With r²SCAN ΔSCF on HSE06 geometries, we obtain for a Si atom (bonded to 3 O at 1.63 to 1.64 Å and 1 Si at 2.55 Å; 1.4 Å from the defect's centre; 4.5 Å into the amorphous SiO2 from the interface) at an O vacancy (charge 0; 5.5 Å into the amorphous SiO2 from the interface) in a stack of Si(110)–SiO2 interface (remark: atoms' shifts narrowly missed their lab check; one small model of the interface; the frozen core made Si's shifts 12% too large in test molecules; includes this model's interface dipole) a Si 2p XPS chemical shift from the mean binding energy inside the defect-free silicon of 3.40 eV. Calculations on a Si atom (bonded to 4 O at 1.61 to 1.62 Å; 5.9 Å into the amorphous SiO2 from the interface) in a stack of film of SiO2 on (001) Si0.75Ge0.25 fully strained to Si with HSE06 ΔSCF (remark: atoms' shifts narrowly missed their lab check; one small model of the interface; the alloy is an ordered stand-in; the frozen core made Si's shifts 12% too large in test molecules; includes this model's interface dipole) yield a Si 2p BE shift (reference: mean peak position inside the Si0.75Ge0.25) of 4.16 eV. With PBEsol ΔSCF on r²SCAN geometries, we obtain for a H interstitial defect in β-silicon nitride (charge -1, atom: Si with 1 H at 1.59 Å and 4 N at 1.74 to 1.85 Å, 1.6 Å from the defect) (remark: such values missed their lab check; the frozen core may make Si's shifts 10 to 20% too large) a Si 2p core-level shift relative to the perfect crystal of -1.04 eV. With HSE06 ΔSCF, we obtain for a Si atom (bonded to 4 C at 1.84 to 1.92 Å; bonded to the added C; 3.2 Å into the 4H-SiC from the interface at the Si face (0001) of 4H-SiC) at interstitial C (charge +1; spin moment 1 μB; 4.3 Å into the 4H-SiC from the interface at the Si face (0001) of 4H-SiC) in a stack of SiO2 on the polar faces of 4H-SiC (remark: atoms' shifts narrowly missed their lab check; one small model of the interface; the mean of any spin-split line; the frozen core made Si's shifts 12% too large in test molecules) a change in the same atom's Si 2p binding energy on introducing the defect of 0.90 eV.